triclinic LaBi22MoAs8Se24 (P1) / r²SCAN+rVV10 / formation enthalpy: -0.33 eV atom⁻¹